{"formula": "SnTaAsO6", "sg": "P312, no. 149", "xc": "r²SCAN", "E_form [eV per atom]": -1.94}
{"formula": "AlB4N3P2", "sg": "R3m, no. 160", "xc": "PBEsol", "E_form [eV per atom]": -0.59}
{"formula": "NaBiSe2", "sg": "R-3m, no. 166", "xc": "PBEsol+SOC", "calculated smallest valence-to-conduction band gap at the same k-point [eV]": 0.833}
{"formula": "Sc6Sn2N", "sg": "Fm-3m", "xc": "HSE06", "atomic volume [Å^3/atom]": 20.0}